With DFT (PBEsol), we obtain for the band of the antisymmetric C-H stretch of CH3 bonded to C (4 modes per cell) at the reacting site after the step O-H* + SiMe3(NEt2) → O-SiMe2(NEt2)* + CH4 on hydroxylated (101) face of α-cristobalite SiO₂ with 4.9 OH nm⁻² present as single silanols (cell area 1.6 nm²) (remark: not checked against measurements; the product may have lower forms) an IR band intensity per simulation cell (electric field along the surface normal) of 11 km/mol. With r²SCAN+rVV10, we obtain for the band of the symmetric Si-H stretch of SiH2 bonded to C and Ge (one mode per cell) at the reacting site after the step SiH3CH3(g) → SiH2CH3* + H* (at neighbouring atoms of two dimers in one row (bare Si and bare Ge)) on clean Si(001)-2×1 (2.4 nm² cell) (remark: not checked against measurements; the product may have lower forms) an IR band intensity per simulation cell (electric field along the surface normal) of 29 km/mol.